Compound	Symmetry	Case	Theory	Remark	Result	experimental value
BaAu2O2	I41/amd	-	r2SCAN meta-GGA	-	volume per atom 19.1 A^3/atom	-
rhombohedral Al$_{5}$B$_{2}$P$_{2}$As$_{5}$	R3m, #160	-	r2SCAN meta-GGA	-	theoretical energy gap 0.63 eV	-
rhombohedral GaScN$_{2}$	R$\bar{3}$m, #166	uniaxial [0001] strain of +2%	PET-OMat-S+D3(BJ) (machine-learned potential)	-	κ$_{l}$,avg (300 K) 9.030 W/m·K; basal-plane (⊥ c) lattice thermal conductivity at T = 300 K 9.725 W/m·K; lattice thermal conductivity in the c direction at 300 K 7.639 W/m·K; average κ$_{L}$ at 300 K (isotopically pure) 9.065 W/m·K	-
fluorite-type CoSi$_{2}$	Fm$\bar{3}$m, #225	-	GGA-PBEsol	-	density of electronic states g(E) within roughly 0.2 eV on either side of the Fermi level 0.343 states/eV per atom; average v$_{F}$ 7.513 10⁵ m/s	-
orthorhombic In$_{3}$Zn$_{3}$Co$_{3}$Zr$_{2}$Hf	Imm2, #44	+1.5% biaxial strain parallel to (001)	HSEsol	-	volume per atom 15.7 A^3/atom	-
orthorhombic Sr$_{2}$GeO$_{4}$	Ama2, #40	-	r2SCAN meta-GGA	-	lattice parameter a 7.915 Å; lattice parameter b 9.330 Å; lattice constant c 5.881 Å; D$_{calc}$ 4.770 g cm⁻³; average nearest-neighbor distance ⟨d$_{NN}$⟩ 1.940 Å	-
trigonal SnCdF$_{6}$	P312, #149	-	r2SCAN meta-GGA	-	low-frequency dielectric constant 5.8	-
tetragonal Zn$_{2}$YGe	P4/mmm, #123	+2.4% (001) biaxial strain, out-of-plane dimension fixed	r2SCAN meta-GGA	-	theoretical energy gap 0.00 eV	-
tetragonal AuAg$_{2}$Y$_{2}$Sr	I4mm, #107	-	r2SCAN+SOC	-	density of electronic states g(E) within roughly 0.4 eV on either side of the Fermi level 0.629 states/eV per atom	-
Ti2N2O	I4/mmm	-	HSE06 hybrid DFT	-	theoretical energy gap 1.74 eV	-
V3Te4	P63/m	-	GGA-PBEsol	without LO-TO splitting	highest-frequency Γ mode without LO–TO splitting 293 cm-1	-
cubic AlCuCoNb	F$\bar{4}$3m, #216	-	PET-OMAD-S (machine-learned potential)	-	bulk elastic modulus 175 GPa	-
anticotunnite Li$_{2}$O	-	-1.2% biaxial strain parallel to (001)	r2SCAN meta-GGA	-	low-frequency dielectric constant 12.0	unstrained Li2O (Fm-3m): static permittivity 8.1 (single crystal, 298 K)
MgZn3Zr4Rh4	I4mm	-	r2SCAN meta-GGA	-	ΔH$_{f}$ -0.54 eV/atom	-
trigonal Ga$_{3}$InPSb$_{3}$	P3m1, #156	uniaxial [1$\bar{1}$00] strain of -2%	GGA-PBEsol	without LO-TO splitting	highest-frequency Γ mode without LO–TO splitting 313 cm-1	-
tetragonal Tl$_{2}$CdSiSe$_{4}$	I$\bar{4}$2m, #121	keeping the MgTl$_{2}$SiSe$_{4}$ lattice	DD-RSH-CAM+SOC	-	theoretical min. direct gap 1.253 eV	-